formula  space group  theory  remark  result
K2Li2SeTe  P4mm  AM05  doubtful  harmonic mean of the directional hole effective masses 0.703 m0
CsKGe2F6  Pm  r2SCAN  doubtful: two programs disagree under PBEsol  harmonic mean of the directional hole effective masses 1.563 m0
LiHgSBr  P3m1  r2SCAN  doubtful  harmonic mean of the directional hole effective masses 0.200 m0
ordered Ca4NPTe0.5Se0.5  Amm2  r²SCAN+D4  -  harmonic mean of the directional hole effective masses 0.378 m0
CsAgSe  P4/nmm  PBEsol  -  harmonic mean of the directional hole effective masses 0.607 m0; VRH shear modulus G 11.27 GPa; E_VRH 28.87 GPa; elastic stiffness coefficient c11 45.87 GPa; elastic stiffness coefficient c12 7.62 GPa
SbGa3Se4S2  Cm  AK13  doubtful  harmonic mean of the directional hole effective masses 1.393 m0
La2ZnHfO6  R-3  PBEsol+U  doubtful  harmonic mean of the directional hole effective masses 1.274 m0
Na5LiO6  R32  r²SCAN+D3(BJ)-ATM  -  harmonic mean of the directional hole effective masses 2.890 m0; frequency of the highest optical mode at Γ in the computed cell 769.1 cm-1
ZrSiC2  P63mc  PBEsol  -  harmonic mean of the directional hole effective masses 0.201 m0; VRH shear modulus G 44.34 GPa; E_VRH 122.1 GPa; elastic stiffness coefficient c11 275.1 GPa; elastic stiffness coefficient c12 93.66 GPa
LuAl3O6  R3  WC  doubtful  harmonic mean of the directional hole effective masses 2.368 m0
Cd2ZnSeTe2  P3m1  EV93  -  harmonic mean of the directional hole effective masses 0.274 m0
Al3As2Sb  Imm2  LDA  doubtful  harmonic mean of the directional hole effective masses 0.206 m0
Li2RhO2F  P-3m1  SCAN+rVV10  doubtful  harmonic mean of the directional hole effective masses 4.916 m0
Mg2AsN3  Cmc21  PBEsol  -  harmonic mean of the directional hole effective masses 1.289 m0; VRH shear modulus G 70.49 GPa; E_VRH 180.1 GPa; frequency of the highest optical mode at Γ in the computed cell 819.4 cm-1; Poisson's ratio (Voigt–Reuss–Hill average) 0.278; longitudinal wave velocity of the polycrystalline aggregate 7.755 km/s
MgPb2Sn3Te6  C2/m  LDA  -  harmonic mean of the directional hole effective masses 0.151 m0
Mg6NPAs2  Fm-3m  r²SCAN+rVV10  -  harmonic mean of the directional hole effective masses 0.221 m0
Sr2Al2Si2P3N3  P1  PBEsol  doubtful  harmonic mean of the directional hole effective masses 0.644 m0
AcZn2PAs3N  Cm  r2SCAN  -  harmonic mean of the directional hole effective masses 0.470 m0
NaCu3Se2  P-3m1  LDA  doubtful: it relaxed to a cell whose proportions differ from the given one's by over 8%  harmonic mean of the directional hole effective masses 0.513 m0
Mg2Zn5Se2Te5  R3m  r2SCAN  -  harmonic mean of the directional hole effective masses 0.325 m0
Ba3SiSe5  I4/mcm  r2SCAN  -  harmonic mean of the directional hole effective masses 0.569 m0
Li2Pb2S3  C2/m  rVV10  -  harmonic mean of the directional hole effective masses 0.688 m0
AgCuAl2Te4  I-42m  r2SCAN  -  harmonic mean of the directional hole effective masses 0.289 m0
Sr2Ca4Te5Se  C2/m  MS0  -  harmonic mean of the directional hole effective masses 0.401 m0; enthalpy of mixing ΔH_mix from the Immm end members SrCa2Te3 and SrCa2Se3 10.77 meV/atom